Calculated properties

* zinc vanadium oxide (Zn<sub>4</sub>V<sub>2</sub>O<sub>9</sub>) (space group P2<sub>1</sub>), Al substitutional on Zn, 2a site (0.28, 0.7, 0.39), most favorable growth conditions for the defect: r²SCAN with HSE06 band edges (remark: further charges may be stable) formation energy (E<sub>F</sub> = E<sub>g</sub>/2) -0.19 eV
* Ba3CdTa2O9 (space group P-3m1), Li on Cd's site, in the growth that favours it most: r²SCAN with HSE06 band edges formation energy (E<sub>F</sub> = E<sub>g</sub>/2) -0.53 eV
* MgNH (space group P6/m), O on N's site, site 6j at 0.14 0.63 0, in equilibrium with the phases into which the crystal would decompose: r²SCAN with HSE06 band edges formation energy (E<sub>F</sub> = E<sub>g</sub>/2) 0.60 eV
* chalcopyrite InGaP<sub>2</sub> (space group I-42d), Mn substitutional on Ga, under the most favorable growth conditions for the defect: r²SCAN with HSE06 band edges (remark: further charges may be stable) formation energy (E<sub>F</sub> = E<sub>g</sub>/2) 0.64 eV